First-principles data

monoclinic HfO2 (P21/c), interstitial B | DD-RSH-CAM | r$_{min}$(B–O), charge state q = -3: 1.40 Å
rhombohedral LaAlO$_{3}$, B on the La site (BLa) | HSE06 | r$_{min}$(B–O), charge state q = +1: 1.37 Å | B dopant offset from the lattice site at q = +1: 1.57 Å | r$_{min}$(B–O), charge state q = 0: 1.37 Å | B dopant offset from the lattice site at q = 0: 1.56 Å | r$_{min}$(B–O), charge state q = -2: 1.33 Å | B dopant offset from the lattice site at q = -2: 0.78 Å
ζ-Nb$_{2}$O$_{5}$, B on the Nb site (BNb) | DD-RSH-CAM | r$_{min}$(B–O), charge state q = +3: 1.36 Å | B dopant offset from the lattice site at q = +3: 1.58 Å | r$_{min}$(B–O), charge state q = +2: 1.35 Å | B dopant offset from the lattice site at q = +2: 1.60 Å | r$_{min}$(B–O), charge state q = -2: 1.33 Å | B dopant offset from the lattice site at q = -2: 1.19 Å
B-Ta$_{2}$O$_{5}$, B on the O site (BO), occupying 8f with 2 Ta neighbours at an average 1.92 Å | DD-RSH-CAM (remark: this charge state isn't settled) | r$_{min}$(B–O), charge state q = -2: 1.43 Å | B dopant offset from the lattice site at q = -2: 1.31 Å | r$_{min}$(B–O), charge state q = -3: 1.44 Å | B dopant offset from the lattice site at q = -3: 1.36 Å